First-principles data

Calculations on Si(NCO)4 adsorbed on a full inhibitor layer of butanethiol (bound by BuSH → C4H9S* + ½ H2; 6.1 per nm²), less one molecule per cell, on clean copper (111) surface (1.48 nm² cell) with r2SCAN+rVV10 yield a closest approach of the molecule's C to any inhibitor H atom of 2.63 Å, a z(Si, precursor) − z(top heavy atom, undisturbed layer) of 0.7 Å and a sum of the Bader net atomic charges over the adsorbed molecule of -0.04 e.

Calculations on tricarbonyl(trimethylenemethane)ruthenium adsorbed on a full inhibitor layer of (dimethylamino)trimethylsilane (bound by SiMe3(NMe2) + H* → SiC3H9* + C2H7N; 2.5 per nm²) on α-cristobalite SiO2(101) with 4.9 single silanols per nm² (1.63 nm² cell) with r2SCAN+rVV10 yield a closest approach of the molecule's C to any inhibitor H atom of 2.73 Å, a z(Ru, precursor) − z(top heavy atom, undisturbed layer) of 2.4 Å and a sum of the Bader net atomic charges over the adsorbed molecule of -0.01 e.